| compound | symmetry | method | single-crystal elastic constant C44 [GPa] | Poisson's ratio (Hill) | empirical-model Hv [GPa] | polycrystalline longitudinal elastic wave velocity v<sub>l</sub> [km s⁻¹] | shear sound speed (polycrystalline) [km s⁻¹] | Debye temperature from elastic wave velocities [K] |
|---|---|---|---|---|---|---|---|---|
| Al<sub>2</sub>As<sub>6</sub>GaIn<sub>3</sub> | P3m1 | DFT (PBEsol) | 27.70 | 0.282 | 4.763 | 4.565 | 2.514 | 283.6 |